FeTaO$_4$ (F222)
functional: rev-vdW-DF2
remark: doubtful: it includes the strain energy of another functional's geometry
heat of formation: -2.3 eV/atom

KAlSbH (R3m)
functional: vdW-DF3-opt1
average electron effective mass: 0.37 mₑ

ilmenite-type MnNiO$_3$, (0001) plane strained biaxially by -3%
functional: HSE
total magnetic moment per atom: 0.2 Bohr magnetons per atom
expt.: unstrained MnNiO3 (R-3): saturation moment per atom 0.152 μB (0 K)

ordered Mg$_{0.25}$Cd$_{0.5}$Hg$_{0.25}$S (I$\bar{4}$2m)
functional: GGA-PBEsol
stiffness matrix element C13: 53.77 GPa
stiffness matrix element C33: 73.65 GPa
stiffness matrix element C44: 25.62 GPa
Poisson's ratio (Hill): 0.369
longitudinal sound velocity v$_l$ (polycrystalline): 4.093 km s⁻¹
transverse acoustic velocity v$_T$ in polycrystalline form: 1.864 km s⁻¹

SrAg$_2$PbCl$_6$ (R$\bar{3}$), external pressure of 1.5 GPa
functional: evGW0@r²SCAN
theoretical min. direct gap: 5.585 eV

Mg$_2$SeI$_2$ (P$\bar{3}$m1)
functional: r²SCAN+D4
V/N: 28 Å3/atom

SnHgPb₂Te₄ (P4mm, No. 99)
functional: GGA-PBEsol
remark: without LO-TO splitting
maximum zone-center phonon frequency (no LO-TO splitting): 111 1/cm

LiRh$_2$Mg (Fm$\bar{3}$m)
functional: optB86b-vdW
theoretical energy gap: 0.0 eV